First-principles data

Nb₂CAs MAX phase was studied in r2SCAN+rVV10, where its density of states N(E) averaged over approximately EF ± 0.4 eV equals 0.337 states/eV per atom.

Within MACE-MPA-0 (machine-learned potential), the NaKSe (001) surface (Pnma) (t_film = 8.8 Å) is found to have a surface energy σ of 0.31 J/m^2.

Al2InNP2 (Pm) was studied in MACE-MPA-0 (machine-learned potential), where its average volume per atom equals 18.4 A^3/atom.

A slab cut parallel to the (001) plane of CoIrSi₂ (~9 Å thick, outermost Ir replaced by Pd) was studied in PBE, where its average nearest-neighbor distance equals 2.369 Å, its thickness t measured between outermost atomic centres equals 7.733 Å and its nearest-neighbour separation between a substitutional atom and the host film equals 2.408 Å.

Within LDA, a neutral Ru vacancy (V_{Ru}) (next to 8 Al and 2 Co) in Al₈CuCoRu₂ (P4/mmm) (24-site supercell) is found to have a density of states N(E) averaged over approximately EF ± 0.4 eV of 0.412 states/eV per atom.

the wurtzite copper hydride (101̄0) surface (t_film = 9.8 Å) was studied in PBE+D3, where its conduction band minimum below the vacuum level equals 3.77 eV.

Cd₄SrBaP₄ (C2/m) was studied in PBEsol, where its longitudinal sound speed in the polycrystalline material equals 4.389 km s⁻¹, its S-wave velocity of the polycrystalline material equals 2.535 km s⁻¹ and its θD from the mean sound velocity equals 290.7 K.

the SnSiO₄ (010) surface (Cmmm) (t_film = 9.8 Å) was studied in PBEsol, where its computed minimum direct band gap equals 1.247 eV.